First-principles data

According to GGA-PBEsol, a freestanding sheet of lead chloride iodide has a mean in-plane stiffness (2D Young's modulus) of 13.32 N/m.

At the PET-MAD-S 1.6 (machine-learned potential) level, a freestanding sheet of Mg3Br4Cl2 shows a mean in-plane stiffness (2D Young's modulus) of 35.85 N/m.